DFT results

gas-phase reaction Si(OCH3)3(CH2CH2CH3) + Si(OH)(OSiH3)3 → Si(OH)(OCH3)2(CH2CH2CH3) + Si(OCH3)(OSiH3)3, second reactant: a molecular model of a lone silanol; surface modeled: silica / ωB97X-D3(BJ) / ΔS_rxn at 298 K and 1 bar 7.1 J/(mol K) / vibrational zero-point term in ΔrH -1.3 kJ/mol
gas-phase ligand exchange Sc(N(CH3)2)3 + Zn(C2H5)2 → Sc(N(CH3)2)2(C2H5) + Zn(N(CH3)2)(C2H5) / ωB97X-D3(BJ) / ΔS_rxn at 298 K and 1 bar 22.2 J/(mol K) / vibrational zero-point term in ΔrH -3.1 kJ/mol
insertion reaction NbF5 + SiHCl → Nb(SiHClF)F4 in the gas phase / ωB97X-D3(BJ) / ΔS_rxn at 298 K and 1 bar -149.6 J/(mol K) / vibrational zero-point term in ΔrH 10.7 kJ/mol
insertion reaction B(CH3)3 + SiF2 → CH3B(CH3)SiF2CH3 in the gas phase / ωB97X-D3(BJ) / ΔS_rxn at 298 K and 1 bar -150.6 J/(mol K) / vibrational zero-point term in ΔrH 6.6 kJ/mol